Calculated properties

KBa₂O in No. 67, (021) facet
functional: r2SCAN+rVV10
surface energy γ: 0.2 J/m2